Crystal	System	Method	Remark	Result
(2×2)-O_hcp/Ru(0001) at θ_O = 0.25	I atom (bonded to 3 Ru of the surface) of reacted HI (split into I (on Ru) and H (on Ru)), coverage 0.99 per nm²	PBEsol ΔSCF on r²SCAN+rVV10 geometries	not checked against measurements; other products may be lower	core-level I 3d5/2 binding-energy shift (relative to I bonded to H in gaseous HI, after adding the adsorbate-free surface's work function) -2.46 eV
a-Al2O3 (7.2 OH/nm²)	I atom (bonded to Ti) of intact adsorbed TiI4, coverage 0.90 per nm²	HSE06 ΔSCF on r²SCAN+rVV10 geometries	not checked against measurements; one small patch, and a learned potential made the glass; the surface is metastable, as it has a lower form; partly dissociated, with a bond stretched by over 18%; a bond of the surface opens	core-level I 3d5/2 binding-energy shift (relative to I bonded to Ti in gaseous titanium tetraiodide) -2.79 eV